Simulation summary

compound, space group, theory, result
cubic Cs2AgErCl6, No. 225, r²SCAN+rVV10, highest NQR line (Cl) 5.70 MHz
trigonal FrPbBiCl6, No. 149, r²SCAN+SOC, valence spin splitting 2 meV; conduction spin splitting 12 meV; conduction spin splitting coefficient α 0.19 eV Å
monoclinic Ba2YPaO6, No. 12, DFT (r2SCAN), bulk over shear modulus 2.28; longitudinal sound speed 5.37 km/s; transverse sound speed 2.82 km/s; mean sound speed 3.16 km/s; Debye temperature 368 K; minimum lattice thermal conductivity 0.94 W/(m K)
monoclinic CsBaTaSe4, No. 11, r²SCAN+rVV10, energy above hull 0.0 meV/atom; cohesive energy 4.72 eV/atom; density 5.20 g/cm³; formation energy with spin-orbit coupling -1.559 eV/atom